Simulation summary

crystal; symmetry; method; result
BeAlB; F4̄3m; r2SCAN; "ρ_calc 2.56 g/cm³; cohesive energy per atom 4.61 eV/atom; N(EF) 0.013 per eV per atom"
Y₂Zr₂O₇; Fd3̄m; r2SCAN; "ρ_calc 5.43 g/cm³; E_hull (compound itself excluded from the hull) 55 meV per atom; cohesive energy per atom 7.37 eV/atom"